gas-phase reaction of RhCl(CO)2 with SiHCl3 giving the oxidative-addition product RhH(SiCl3)Cl(CO)2; collision-limit rate theory on CCSD(T)//ωB97X-D3(BJ) (remark: the same calculation in ωB97M-V missed its lab check on rates; no saddle was found, and the real rate may be far lower; may be far slower at low pressure); log10 of an upper limit on the rate constant (cm³ molecule⁻¹ s⁻¹) at 100 °C in the high-pressure limit -9.6; log10 of an upper limit on the rate constant (cm³ molecule⁻¹ s⁻¹) at 200 °C in the high-pressure limit -9.6; log10 of an upper limit on the rate constant (cm³ molecule⁻¹ s⁻¹) at 300 °C in the high-pressure limit -9.5; log10 of an upper limit on the rate constant (cm³ molecule⁻¹ s⁻¹) at 400 °C in the high-pressure limit -9.5
gas-phase ligand exchange via proton transfer InF3 + HN(CH3)2 → In(N(CH3)2)F2 + HF; collision-limit rate theory on CCSD(T)//ωB97X-D3(BJ) (remark: the same calculation in ωB97M-V missed its lab check on rates; no saddle was found, and the real rate may be far lower; the pair may be trapped as a complex); log10 of an upper limit on the rate constant (cm³ molecule⁻¹ s⁻¹) at 100 °C in the high-pressure limit -12.5; log10 of an upper limit on the rate constant (cm³ molecule⁻¹ s⁻¹) at 200 °C in the high-pressure limit -12.0; log10 of an upper limit on the rate constant (cm³ molecule⁻¹ s⁻¹) at 300 °C in the high-pressure limit -11.7; log10 of an upper limit on the rate constant (cm³ molecule⁻¹ s⁻¹) at 400 °C in the high-pressure limit -11.5
exchange reaction ScHBr2(g) + SiH4(g) → ScH2Br(g) + SiH3Br(g); collision-limit rate theory on r²SCAN-D4//ωB97X-D3(BJ) (remark: not checked against measurements; no saddle was found, and the real rate may be far lower); log10 of an upper limit on the rate constant (cm³ molecule⁻¹ s⁻¹) at 100 °C in the high-pressure limit -30.0; log10 of an upper limit on the rate constant (cm³ molecule⁻¹ s⁻¹) at 200 °C in the high-pressure limit -25.4; log10 of an upper limit on the rate constant (cm³ molecule⁻¹ s⁻¹) at 300 °C in the high-pressure limit -22.4; log10 of an upper limit on the rate constant (cm³ molecule⁻¹ s⁻¹) at 400 °C in the high-pressure limit -20.3
gas-phase reaction InCl3 + H2O2 → In(OOH)Cl2 + HCl; collision-limit rate theory on PBE0-D3(BJ)//ωB97X-D3(BJ) (remark: the same calculation in ωB97M-V missed its lab check on rates; no saddle was found, and the real rate may be far lower); log10 of an upper limit on the rate constant (cm³ molecule⁻¹ s⁻¹) at 100 °C in the high-pressure limit -21.7; log10 of an upper limit on the rate constant (cm³ molecule⁻¹ s⁻¹) at 200 °C in the high-pressure limit -19.1; log10 of an upper limit on the rate constant (cm³ molecule⁻¹ s⁻¹) at 300 °C in the high-pressure limit -17.4; log10 of an upper limit on the rate constant (cm³ molecule⁻¹ s⁻¹) at 400 °C in the high-pressure limit -16.1
the gas-phase ligand exchange SnCl2 + In(CH3)3 → Sn(CH3)Cl + In(CH3)2Cl; collision-limit rate theory on PW6B95-D3(BJ)//ωB97X-D3(BJ) (remark: not checked against measurements; no saddle was found, and the real rate may be far lower); log10 of an upper limit on the rate constant (cm³ molecule⁻¹ s⁻¹) at 100 °C in the high-pressure limit -9.7; log10 of an upper limit on the rate constant (cm³ molecule⁻¹ s⁻¹) at 200 °C in the high-pressure limit -9.7; log10 of an upper limit on the rate constant (cm³ molecule⁻¹ s⁻¹) at 300 °C in the high-pressure limit -9.7; log10 of an upper limit on the rate constant (cm³ molecule⁻¹ s⁻¹) at 400 °C in the high-pressure limit -9.7
exchange reaction SnCl2(g) + Ga(CH3)3(g) → Sn(CH3)Cl(g) + Ga(CH3)2Cl(g); collision-limit rate theory on ωB97M-V//ωB97X-D3(BJ) (remark: not checked against measurements; no saddle was found, and the real rate may be far lower); log10 of an upper limit on the rate constant (cm³ molecule⁻¹ s⁻¹) at 100 °C in the high-pressure limit -10.1; log10 of an upper limit on the rate constant (cm³ molecule⁻¹ s⁻¹) at 200 °C in the high-pressure limit -9.9; log10 of an upper limit on the rate constant (cm³ molecule⁻¹ s⁻¹) at 300 °C in the high-pressure limit -9.8; log10 of an upper limit on the rate constant (cm³ molecule⁻¹ s⁻¹) at 400 °C in the high-pressure limit -9.7
gas-phase protolysis Co(tmeda)Cl2 + (CH3)3CNH2 → Co((CH3)3CNH)(tmeda)Cl + HCl, tmeda: tetramethylethylenediamine; collision-limit rate theory on r²SCAN-D4//ωB97X-D3(BJ) (remark: the same calculation in ωB97M-V missed its lab check on rates; no saddle was found, and the real rate may be far lower); log10 of an upper limit on the rate constant (cm³ molecule⁻¹ s⁻¹) at 100 °C in the high-pressure limit -27.8; log10 of an upper limit on the rate constant (cm³ molecule⁻¹ s⁻¹) at 200 °C in the high-pressure limit -24.3; log10 of an upper limit on the rate constant (cm³ molecule⁻¹ s⁻¹) at 300 °C in the high-pressure limit -22.0; log10 of an upper limit on the rate constant (cm³ molecule⁻¹ s⁻¹) at 400 °C in the high-pressure limit -20.4
the gas-phase protolysis Pt(NH2)Cl(CO)2 + NH3 → Pt(NH2)2(CO)2 + HCl; collision-limit rate theory on r²SCAN-D4//ωB97X-D3(BJ) (remark: the same calculation in ωB97M-V missed its lab check on rates; no saddle was found, and the real rate may be far lower); log10 of an upper limit on the rate constant (cm³ molecule⁻¹ s⁻¹) at 100 °C in the high-pressure limit -22.1; log10 of an upper limit on the rate constant (cm³ molecule⁻¹ s⁻¹) at 200 °C in the high-pressure limit -19.4; log10 of an upper limit on the rate constant (cm³ molecule⁻¹ s⁻¹) at 300 °C in the high-pressure limit -17.7; log10 of an upper limit on the rate constant (cm³ molecule⁻¹ s⁻¹) at 400 °C in the high-pressure limit -16.4
gas-phase reaction ScBr2Cl + HCl → ScBrCl2 + HBr; collision-limit rate theory on CCSD(T)//ωB97X-D3(BJ) (remark: the same calculation in ωB97M-V missed its lab check on rates; no saddle was found, and the real rate may be far lower); log10 of an upper limit on the rate constant (cm³ molecule⁻¹ s⁻¹) at 100 °C in the high-pressure limit -9.9; log10 of an upper limit on the rate constant (cm³ molecule⁻¹ s⁻¹) at 200 °C in the high-pressure limit -9.8; log10 of an upper limit on the rate constant (cm³ molecule⁻¹ s⁻¹) at 300 °C in the high-pressure limit -9.7; log10 of an upper limit on the rate constant (cm³ molecule⁻¹ s⁻¹) at 400 °C in the high-pressure limit -9.7
gas-phase reaction Al(CH3CH(CH3)O)(CH3)2 + Si(OH)2(OSiH3)2 → Al(OSi(OH)(OSiH3)2)(CH3)2 + CH3CH(CH3)OH, second reactant: a molecular model of a geminal silanol; surface modeled: silica; collision-limit rate theory on r²SCAN-D4//ωB97X-D3(BJ) (remark: not checked against measurements; no saddle was found, and the real rate may be far lower; the pair has a much lower bound form, so the molecule may stay on the site instead; the new group bends back onto the metal, which a surface may not allow); log10 of an upper limit on the rate constant (cm³ molecule⁻¹ s⁻¹) at 100 °C in the high-pressure limit -9.6; log10 of an upper limit on the rate constant (cm³ molecule⁻¹ s⁻¹) at 200 °C in the high-pressure limit -9.5; log10 of an upper limit on the rate constant (cm³ molecule⁻¹ s⁻¹) at 300 °C in the high-pressure limit -9.5; log10 of an upper limit on the rate constant (cm³ molecule⁻¹ s⁻¹) at 400 °C in the high-pressure limit -9.5
gas-phase ligand exchange via proton transfer InCl3 + (CH3)3CNH2 → In((CH3)3CNH)Cl2 + HCl; collision-limit rate theory on CCSD(T)//ωB97X-D3(BJ) (remark: the same calculation in ωB97M-V missed its lab check on rates; no saddle was found, and the real rate may be far lower; the pair may be trapped as a complex); log10 of an upper limit on the rate constant (cm³ molecule⁻¹ s⁻¹) at 100 °C in the high-pressure limit -20.3; log10 of an upper limit on the rate constant (cm³ molecule⁻¹ s⁻¹) at 200 °C in the high-pressure limit -18.2; log10 of an upper limit on the rate constant (cm³ molecule⁻¹ s⁻¹) at 300 °C in the high-pressure limit -16.8; log10 of an upper limit on the rate constant (cm³ molecule⁻¹ s⁻¹) at 400 °C in the high-pressure limit -15.8
gas-phase ligand exchange Zr(N(CH3)2)4 + AlH3 → ZrH(N(CH3)2)3 + AlH2(N(CH3)2); collision-limit rate theory on PBE0-D3(BJ)//ωB97X-D3(BJ) (remark: not checked against measurements; no saddle was found, and the real rate may be far lower; the pair may be trapped as a complex); log10 of an upper limit on the rate constant (cm³ molecule⁻¹ s⁻¹) at 100 °C in the high-pressure limit -9.4; log10 of an upper limit on the rate constant (cm³ molecule⁻¹ s⁻¹) at 200 °C in the high-pressure limit -9.4; log10 of an upper limit on the rate constant (cm³ molecule⁻¹ s⁻¹) at 300 °C in the high-pressure limit -9.3; log10 of an upper limit on the rate constant (cm³ molecule⁻¹ s⁻¹) at 400 °C in the high-pressure limit -9.3
the gas-phase ligand exchange Sc(N(CH3)2)3 + Zn(C2H5)2 → Sc(N(CH3)2)2(C2H5) + Zn(N(CH3)2)(C2H5); collision-limit rate theory on PBE0-D3(BJ)//ωB97X-D3(BJ) (remark: not checked against measurements; no saddle was found, and the real rate may be far lower); log10 of an upper limit on the rate constant (cm³ molecule⁻¹ s⁻¹) at 100 °C in the high-pressure limit -19.1; log10 of an upper limit on the rate constant (cm³ molecule⁻¹ s⁻¹) at 200 °C in the high-pressure limit -16.8; log10 of an upper limit on the rate constant (cm³ molecule⁻¹ s⁻¹) at 300 °C in the high-pressure limit -15.3; log10 of an upper limit on the rate constant (cm³ molecule⁻¹ s⁻¹) at 400 °C in the high-pressure limit -14.2
gas-phase ligand exchange via proton transfer InF3 + (CH3)3CNH2 → In((CH3)3CNH)F2 + HF; collision-limit rate theory on PW6B95-D3(BJ)//ωB97X-D3(BJ) (remark: the same calculation in ωB97M-V missed its lab check on rates; no saddle was found, and the real rate may be far lower; the pair may be trapped as a complex); log10 of an upper limit on the rate constant (cm³ molecule⁻¹ s⁻¹) at 100 °C in the high-pressure limit -12.4; log10 of an upper limit on the rate constant (cm³ molecule⁻¹ s⁻¹) at 200 °C in the high-pressure limit -12.0; log10 of an upper limit on the rate constant (cm³ molecule⁻¹ s⁻¹) at 300 °C in the high-pressure limit -11.7; log10 of an upper limit on the rate constant (cm³ molecule⁻¹ s⁻¹) at 400 °C in the high-pressure limit -11.5
abstraction reaction RuH2(PF3)4 + Cl → RuH(PF3)4 + HCl in the gas phase; collision theory for hard spheres 5 Å across (remark: not checked against measurements; no saddle was found, and the real rate may be far lower); log10 of an upper limit on the rate constant (cm³ molecule⁻¹ s⁻¹) at 100 °C in the high-pressure limit -9.4; log10 of an upper limit on the rate constant (cm³ molecule⁻¹ s⁻¹) at 200 °C in the high-pressure limit -9.4; log10 of an upper limit on the rate constant (cm³ molecule⁻¹ s⁻¹) at 300 °C in the high-pressure limit -9.3; log10 of an upper limit on the rate constant (cm³ molecule⁻¹ s⁻¹) at 400 °C in the high-pressure limit -9.3